Calculated properties

| compound | symmetry | case | method | remark | result |
|---|---|---|---|---|---|
| conversion of [Zr(OH)$_2$(H$_2$O)$_6$]²⁺ to [Zr(C$_2$O$_4$)(H$_2$O)$_6$]²⁺ in water with uptake of one C$_2$H$_2$O$_4$ and loss of 2 H$_2$O | - | ligand, in any protonation state: oxalate | PBE0-D3(BJ)/SMD//B3LYP-D4 with no outer waters | not checked against measurements, and ωB97M-V/SMD's mean absolute error on binding constants is 8.1 log units | log10(K$_{eq}$) at T = 25 °C 10.8 |
| TiBr3 adsorbed on Al-terminated Al3Ti(110) | - | - | r2SCAN+rVV10//rev-vdW-DF2 | the same calculation in rev-vdW-DF2 missed its lab check; may include the slab's own magnetism; the program warned about an electronic state | adsorbate binding energy (negative = attractive) -2.78 eV; formation energy E$_f$ with respect to solid titanium and gaseous HBr and H$_2$ -5.92 eV |
| rutile-phase TiO$_2$ doped substitutionally with 1 Sc in place of Ti and interstitially with 1 H per 8 formula units | - | stress-free P1 cell, most stable atomic arrangement found, axes from the ideal rutile unit cell (a ≤ b) | PBEsol | the same calculation in PBEsol on the r2SCAN+rVV10 structure missed its lab check | electronic contribution to the permittivity along a 6.49; ε^∞_bb 6.54; optical dielectric constant along the c axis 7.47 |
| monoclinic gallium oxide | - | N$_{\mathrm{O}}$-N$_{\mathrm{O}}$ complex, charge +1, spin 1/2, on the O site with 3 Ga at a mean 1.87 Å and the O site with 3 Ga at a mean 1.87 Å, about C2h symmetry, nucleus: Ga with 4 O at 1.83 to 1.86 Å, 4.16 Å from the atom with the most spin, mean of 4 alike | HSE06 | this charge is never the stable one | C$_Q$(⁶⁹Ga) 16.5 MHz; EFG asymmetry parameter η 0.50; Voronoi spin population of the atom 0.000 electrons |
| MgPd$_5$P | P4/mmm, #123 | - | r2SCAN + SOC | not checked against measurements | Sharvin conductance per unit area through the (001) plane 0.449 ×10¹⁵ S/m²; Sharvin conductance per unit area through the (100) plane 0.334 ×10¹⁵ S/m²; Sharvin conductance per unit area through the (110) plane 0.357 ×10¹⁵ S/m²; Sharvin conductance per unit area through the (101) plane 0.402 ×10¹⁵ S/m²; Sharvin conductance per unit area through the (111) plane 0.398 ×10¹⁵ S/m²; direction-averaged specific Sharvin conductance 0.406 ×10¹⁵ S/m² |
| titanium disilicide | Fddd, #70 | freestanding nanowire (growth direction [010], diameter 0.95 nm), axes chosen so that a < b < c, 42-atom Ti$_{14}$Si$_{28}$ repeat unit | r2SCAN | this method missed its lab check on elements' work functions; partly reconstructed from the ideal cut | work function Φ 3.91 eV |
| methylated amorphous SiO2 (a model of SiOCH), with 2.8 Si-CH3 and 1.4 OH per nm² | - | reaction O-H* + HfCl4 → O-HfCl3* + HCl at a full inhibitor layer of (dimethylamino)trimethylsilane (bound by SiMe3(NMe2) + H* → SiC3H9* + C2H7N; 0.7 per nm²), 1.45 nm² cell, gas at 10 Pa | transition-state theory on HSE06-D3(BJ)//r2SCAN+rVV10 | not checked against measurements; one patch of a glass that a learned potential made; the slab may have a lower form; with estimated vibrations | log10 of the net rate per site in s⁻¹ at 150 °C, for this reaction in the absence of competing ones -1.1; log10 of the net rate per site in s⁻¹ at 250 °C, for this reaction in the absence of competing ones -0.9; log10 of the net rate per site in s⁻¹ at 350 °C, for this reaction in the absence of competing ones -0.7 |
| La$_2$InSi$_2$ | Pbam, #55 | DFT-r2SCAN optimised structure, c$_0$ < a$_0$ < b$_0$ | PBEsol + Boltzmann transport with a constant relaxation time | the same calculation in r2SCAN missed its lab check on Hall coefficients for a constant mean free path; a component's sign depends on the scattering that is assumed; so anisotropic that a polycrystal's value can lie far from the mean | ordinary low-field Hall coefficient R$_H$ for B ∥ a at 295 K (negative for electrons) -1.88 ×10⁻¹⁰ m³/C; low-field ordinary Hall constant at 295 K for a field applied along the b direction (positive if hole-like) 5.96 ×10⁻¹⁰ m³/C; low-field ordinary R$_H$ (295 K, H ∥ c) 24.7 ×10⁻¹⁰ m³/C; directionally averaged low-field Hall coefficient R$_0$ at T = 295 K 9.60 ×10⁻¹⁰ m³/C |
| polar orthorhombic (Pca21) HfO2 with Cd on 3.12% of the cation sites and compensating vacancies on 1.56% of the O sites | - | stress-free, one quasi-random Hf31CdO63 cell, uniform polarization reversal through the tetragonal structure | r2SCAN | not checked against measurements | switching barrier E$_b$ 67.2 meV per formula unit; energy of the switched state relative to the initial state, with the dopant sites unchanged 12.0 meV per formula unit; ferroelectric polarization P$_s$ along c, half of the total reversal 2P_s 48.3 μC cm⁻² |
| Σ43 (335)[1-10] symmetric tilt grain boundary in rock-salt HfN | - | - | PBEsol | not checked against measurements | grain boundary formation energy 2.326 J m⁻² |
| otherwise H-terminated 4H-SiC(0001) with bilayer steps | - | reaction Br* + H* → HBr(g) (recombinative desorption) at an atom of a step's edge and a top atom bonded to it (C-Br and Si-H), surface supercell of 2.62 nm² | HSE06-D3(BJ)//r2SCAN+rVV10 with a ωB97M-V cluster correction | not checked against measurements | energy of reaction to the separated products 2.07 eV |
| silicon | - | Zn$_{\mathrm{i}}$ defect, charge +1, spin 1/2, about Td symmetry, nucleus: Si with 4 Si at 2.35 to 2.36 Å, 9.73 Å from the atom with the most spin, mean of 12 alike | HSE06 | probably depends on the cell's size; the isotropic part lacks core polarization | weakest principal silicon-29 hyperfine coupling -2.47 MHz; median-magnitude eigenvalue of A(²⁹Si) -2.59 MHz; silicon-29 hyperfine interaction along the principal axis of strongest coupling -3.38 MHz |